Simulation summary

HSE06 with spin-orbit coupling where it matters, at 300 K predicts that orthorhombic BeSiN2 in Pna21 has a density-of-states mass of the holes in HSE06 of 2.14 mₑ. HSE06 with spin-orbit coupling where it matters, at 300 K gives ordered Mg₀.₂₅Hg₀.₂₅Zn₀.₅S in I4̄2m, No. 121 a density-of-states mass of the holes in HSE06 of 1.33 mₑ. HSE06 with spin-orbit coupling where it matters, at 300 K gives PtGeSe in Pca21 a density-of-states mass of the holes in HSE06 of 0.61 mₑ. HSE06 with spin-orbit coupling where it matters, at 300 K gives ordered BeSn₀.₅Ge₀.₅P₂ in I4̄, No. 82 a density-of-states mass of the holes in HSE06 of 0.46 mₑ. HSE06 with spin-orbit coupling where it matters, at 300 K gives GaAgTeSe in Cc, No. 9 (carriers: holes) a density-of-states mass of the holes in HSE06 of 0.40 mₑ.